Crystal, Space group, System, Method, Lattice thermal conductivity (a) [W/(m K)], Lattice thermal conductivity (b) [W/(m K)], Lattice thermal conductivity (c) [W/(m K)]
LaVO4, I4_1/a, temperature: 600 K, DFT-r2SCAN, 2.9, 2.9, 2.3